Computed values

According to r²SCAN with the gap of HSE06, with independent particles, Mg2CdZn2Te5 in I-4m2 has an imaginary refractive index k of the film at 633 nm of 0.00 and a n_film(633 nm) of 2.73.
According to r2SCAN meta-GGA, Y₃Gd₅O₁₂ in C2, no. 5 (remark: the magnetic order is undecided) has a magnetization M of 0.00 μ_B/atom.
According to r2SCAN meta-GGA, the (100) surface plane of Au₃Y₃Sb₄ in I-43d, no. 220 has a γ_surf of 1.04 J m⁻².
According to HSE06 hybrid DFT, FeMnLiO₄ in Imma, no. 74 has a calculated band gap Eg of 2.27 eV.
At the r²SCAN+rVV10 level, the (110) surface plane of L21 SnMnCo₂ shows a γ_surf of 2.07 J m⁻².
At the r2SCAN meta-GGA level, the (100) surface of Hg2BeTe3 in Cmc21 shows a valence band maximum below the vacuum level of 5.23 eV.
At the r²SCAN+U level, Fe₈CoZn₃O₁₆ in P-4m2, no. 115 shows a D_calc of 5.27 g/cm3 and a formation energy with respect to competing phases of 3 meV/atom.
According to r²SCAN+rVV10, Sn₄As₃ in R-3m, no. 166 has a bulk modulus B of 55 GPa.